First-principles data

| Crystal | Space group | Functional | E_form [eV per atom] | expt. |
|---|---|---|---|---|
| Ca1 O3 Ta1 | #161 | GGA-PBEsol | -2.90 | - |
| Mg3TaIr4 | P4/mmm | SevenNet-0 (machine-learned potential) | -0.58 | - |
| Al1 V1 Zn2 | #123 | r²SCAN+SOC | -0.19 | - |
| B4 Hf1 W3 | #25 | PET-OMAD-S (machine-learned potential) | -0.55 | - |
| Cu2 Ge1 S1 Se2 | #36 | GGA-PBEsol | -0.25 | - |
| Ta2Ag | I4/mmm | GGA-PBEsol | 0.14 | - |
| NaBO2 | C2/c | rVV10 | -2.27 | NaBO2 (R-3c): formation enthalpy = -977 kJ/mol (298 K) |
| Be1 Cd2 Se1 Te2 | #44 | GGA-PBEsol | -0.39 | - |